* Ca₃Mg₄La (P4/mmm): DFT-LDA near-Fermi-level density of states (DOS, window half-width ≈ 0.4 eV) 0.884 states/eV per atom
* Ta₃Nb₂VC₆ (C2/m), neutral carbon monovacancy (site 2 of 2), 36-atom cell, from the pure elements: r2SCAN+SOC formation energy 0.5 eV